Computed values

tetragonal Nb3W4Mo (P4/mmm, tetragonal), -2% uniaxial strain along [110] by r2SCAN => a-axis length 3.195 Å, unit-cell edge length c 12.93 Å, theoretical density 13.97 g/cc, mean nearest-neighbour (NN) spacing 2.739 Å, minimum first-shell coordination distance d_min of Mo 2.717 Å, longest Mo bond length in the first coordination shell 2.773 Å
tetragonal Zr2IrPt3Si4 (P-4m2, tetragonal) by HSE06 => theoretical Eg 0.0 eV
Nb6NiBi2 (P-62m) by r2SCAN => near-Fermi-level density of states (DOS, window half-width ≈ 0.2 eV) 0.866 states/eV per atom
hexagonal W2MoSe6 (P-6m2, hexagonal), +1.5% biaxial strain in the (0001) plane, other dimensions held by HSE06+D3 => me* 0.61 m_e
MgTiO3 (R-3), R-3 order with 62% unlike pairs by MACE-MPA-0 (machine-learned potential) => cell volume per atom 11 A^3/atom
triclinic Pt7Ni4 (P-1, triclinic) by MEAM (force field) => bulk modulus K 248 GPa
tetragonal TaV5Rh2 (P-4m2, tetragonal), +1% biaxial strain in the (001) plane by r2SCAN => cell volume per atom 14 A^3/atom
CuAl2PTe2 (I-4m2) by r2SCAN => cell volume per atom 25 A^3/atom